{"formula": "ZrO2", "sg": "P42/nmc", "case": "P substituting for O, 1 in 16", "xc": "vdW-DF2", "net magnetic moment of the simulation cell (spin only) [Bohr magnetons]": 1, "largest local spin magnetic moment μ_spin [Bohr magnetons]": 0.441}
{"formula": "Hf2Se3Te", "sg": "P21/m", "case": "neutral Se vacancy (site 1 of 3), 24-atom cell", "xc": "PBE", "remark": "doubtful: the moment doesn't fit the electron count, so bands are partly filled on this k-mesh", "net magnetic moment of the simulation cell (spin only) [Bohr magnetons]": 1.692, "largest local spin magnetic moment μ_spin [Bohr magnetons]": 0.545}
{"formula": "GeSi11", "sg": "Pmm2", "case": "neutral Si vacancy (site 6 of 7), 24-atom cell", "xc": "rSCAN", "remark": "doubtful", "net magnetic moment of the simulation cell (spin only) [Bohr magnetons]": 0.247, "largest local spin magnetic moment μ_spin [Bohr magnetons]": 0.028}
{"formula": "MnS", "sg": "R-3m", "case": "neutral vacant S site, 28 atoms per supercell", "xc": "PBE", "net magnetic moment of the simulation cell (spin only) [Bohr magnetons]": 0.000, "largest local spin magnetic moment μ_spin [Bohr magnetons]": 4.101}
{"formula": "KH2N", "sg": "P21/m", "case": "neutral H vacancy, 32-atom cell", "xc": "r2SCAN", "net magnetic moment of the simulation cell (spin only) [Bohr magnetons]": 1}
{"formula": "A-La2O3", "case": "O-site N (4-fold site), 1/18 substitution", "xc": "PBE", "net magnetic moment of the simulation cell (spin only) [Bohr magnetons]": 1, "largest local spin magnetic moment μ_spin [Bohr magnetons]": 0.577}
{"formula": "GaPO4", "sg": "I-4", "case": "neutral P self-interstitial, 30 atoms per supercell", "xc": "r2SCAN", "net magnetic moment of the simulation cell (spin only) [Bohr magnetons]": 1, "largest local spin magnetic moment μ_spin [Bohr magnetons]": 0.267}
{"formula": "RbMg4ScAs4", "sg": "P2/m", "case": "neutral Sc-on-Mg antisite (7-fold site), 30 atoms per supercell", "xc": "PBEsol", "remark": "doubtful", "net magnetic moment of the simulation cell (spin only) [Bohr magnetons]": 0.048, "largest local spin magnetic moment μ_spin [Bohr magnetons]": 0.011}
{"formula": "2H-SnS2", "sg": "P-3m1", "case": "Sn-site Sb, 1/9 substitution", "xc": "PBE+D3", "remark": "doubtful", "net magnetic moment of the simulation cell (spin only) [Bohr magnetons]": 0.316, "largest local spin magnetic moment μ_spin [Bohr magnetons]": 0.042}
{"formula": "SrMg2FeH8", "sg": "P-3m1", "case": "Mg-site Ga, 1/6 substitution", "xc": "PW91", "remark": "doubtful", "net magnetic moment of the simulation cell (spin only) [Bohr magnetons]": 0.428, "largest local spin magnetic moment μ_spin [Bohr magnetons]": 0.087}
{"formula": "MgScAlO4", "sg": "R3m", "case": "Al-site Pb, 1/4 substitution", "xc": "PBE", "remark": "doubtful", "net magnetic moment of the simulation cell (spin only) [Bohr magnetons]": 0.124, "largest local spin magnetic moment μ_spin [Bohr magnetons]": 0.019}
{"formula": "Rb2PbO3", "sg": "Cmc21", "case": "Al substituting for Pb, 1 in 6", "xc": "PBE", "net magnetic moment of the simulation cell (spin only) [Bohr magnetons]": 1, "largest local spin magnetic moment μ_spin [Bohr magnetons]": 0.383}
{"formula": "SiGe5N8", "sg": "Pm", "case": "neutral vacant Ge site (site 1 of 5), 28 atoms per supercell", "xc": "PBE+D3", "net magnetic moment of the simulation cell (spin only) [Bohr magnetons]": 4, "largest local spin magnetic moment μ_spin [Bohr magnetons]": 0.888}
{"formula": "Bi4S3Te3", "sg": "Cm", "case": "neutral Bi-on-S antisite (site 3 of 3), 30 atoms per supercell", "xc": "LDA", "remark": "doubtful", "net magnetic moment of the simulation cell (spin only) [Bohr magnetons]": 0.010, "largest local spin magnetic moment μ_spin [Bohr magnetons]": 0.001}
{"formula": "MnInAlO4", "sg": "Imma", "case": "neutral vacant O site (next to 2 Al, 1 In and 1 Mn), 28 atoms per supercell", "xc": "PBEsol", "remark": "not the ground state", "net magnetic moment of the simulation cell (spin only) [Bohr magnetons]": 20, "largest local spin magnetic moment μ_spin [Bohr magnetons]": 4.383}
{"formula": "Sn3N4", "sg": "P31c", "case": "Sn-site Al (site 1 of 2), 1/12 substitution", "xc": "PBEsol", "remark": "doubtful", "net magnetic moment of the simulation cell (spin only) [Bohr magnetons]": 0.500, "largest local spin magnetic moment μ_spin [Bohr magnetons]": 0.089}
{"formula": "HfGe2N4", "sg": "R3m", "case": "neutral Hf vacancy (6-fold site), 28-atom cell", "xc": "PBE", "net magnetic moment of the simulation cell (spin only) [Bohr magnetons]": 0.003, "largest local spin magnetic moment μ_spin [Bohr magnetons]": 0.000}
{"formula": "HfZr4O10", "sg": "I4/m", "case": "Nb substituting for Hf, 1 in 4", "xc": "r2SCAN", "net magnetic moment of the simulation cell (spin only) [Bohr magnetons]": 1, "largest local spin magnetic moment μ_spin [Bohr magnetons]": 0.570}
{"formula": "Cr3AlO4Cl4", "case": "neutral vacant Cr site (6-fold site) in a sheet, 24 atoms per supercell", "xc": "PBEsol", "net magnetic moment of the simulation cell (spin only) [Bohr magnetons]": 12, "largest local spin magnetic moment μ_spin [Bohr magnetons]": 2.348}
{"formula": "K5Cl4I", "sg": "C2/m", "case": "neutral vacant Cl site (site 1 of 2), 30 atoms per supercell", "xc": "LDA", "remark": "doubtful: the moment doesn't fit the electron count, so bands are partly filled on this k-mesh", "net magnetic moment of the simulation cell (spin only) [Bohr magnetons]": 0.778, "largest local spin magnetic moment μ_spin [Bohr magnetons]": 0.108}
{"formula": "GeSi3", "sg": "P-4m2", "case": "neutral vacant Ge site, 64 atoms per supercell", "xc": "PBEsol", "remark": "doubtful", "net magnetic moment of the simulation cell (spin only) [Bohr magnetons]": 0.247, "largest local spin magnetic moment μ_spin [Bohr magnetons]": 0.013}
{"formula": "YLuTa2O8", "sg": "C2", "case": "Hf substituting for Ta (site 1 of 2), 1 in 4", "xc": "PBEsol", "net magnetic moment of the simulation cell (spin only) [Bohr magnetons]": 0.925, "largest local spin magnetic moment μ_spin [Bohr magnetons]": 0.161}
{"formula": "BaCaTi2O6", "sg": "P4mm", "case": "neutral vacant Ti site (5-fold site), 30 atoms per supercell", "xc": "RPBE", "remark": "doubtful: the moment doesn't fit the electron count, so bands are partly filled on this k-mesh", "net magnetic moment of the simulation cell (spin only) [Bohr magnetons]": 3.838, "largest local spin magnetic moment μ_spin [Bohr magnetons]": 0.868}
{"formula": "Cd3S2Se", "sg": "P3m1", "case": "Mn substituting for Cd (site 5 of 6), 1 in 18", "xc": "PBE", "remark": "doubtful", "net magnetic moment of the simulation cell (spin only) [Bohr magnetons]": 5}